Calculated properties

DFT (r2SCAN) run on AgZnInS3 [#8] finished: mean distance from the Zn site to its 4 nearest neighbours = 2.347 Å
DFT (r2SCAN) run on Zn5S4Se [#8] finished: mean distance from the Zn site to its 4 nearest neighbours = 2.358 Å
DFT (r2SCAN) run on Zn2Cd2Se3Te [#6] finished: mean distance from the Zn site to its 4 nearest neighbours = 2.544 Å
DFT-PBEsol run on Zn4Hg2Se2TeS3 [#5] finished: mean distance from the Zn site to its 4 nearest neighbours = 2.437 Å
DFT (r2SCAN) run on ZnCu2GeTeSe3 [#8] finished: mean distance from the Zn site to its 4 nearest neighbours = 2.527 Å
DFT (r2SCAN) run on Zn4Se3Te [#8] finished: mean distance from the Zn site to its 4 nearest neighbours = 2.506 Å
DFT (r2SCAN) run on Zn4Hg2Se4TeS [#8] finished: mean distance from the Zn site to its 4 nearest neighbours = 2.493 Å
hybrid DFT (HSE06) run on Pb2Zn2S3Te [Pm] finished: mean distance from the Zn site to its 4 nearest neighbours = 2.473 Å
DFT (r2SCAN) run on Sr2ZnIn3 [Cm] finished: mean distance from the Zn site to its 4 nearest neighbours = 2.856 Å